DFT results

| crystal | system | functional | remark | result |
|---|---|---|---|---|
| AbbA CaB stacking configuration of the parallel ZrSe2-on-GaSe bilayer | sites lettered from the bottom, anions in capitals, strained to a common lattice | HSE06 on r²SCAN+rVV10 geometries | not checked against measurements | vacuum-aligned VBM (upper-side vacuum as zero, at 0.18 of the Γ-to-K path) -6.129 eV; layer-projected weight of the valence band maximum (VBM) on layer 1 from the bottom 85 %; layer-projected weight of the valence band maximum (VBM) on layer 2 from the bottom 15 %; E_CBM(M) − E_vac (top side) -5.029 eV; layer 1 contribution to the CBM (layers counted from the bottom) 1 %; layer 2 contribution to the CBM (layers counted from the bottom) 99 % |
| WSe2-on-WSe2-on-MoSe2 trilayer whose bottom, middle and top layers occupy AbA, BaB and AcA sites | sites lettered from the bottom, anions in capitals, strained to a common lattice | optB86b-vdW | not checked against measurements | absolute VBM position (referenced to the vacuum above) -5.154 eV; CB edge position vs. top vacuum level -4.079 eV |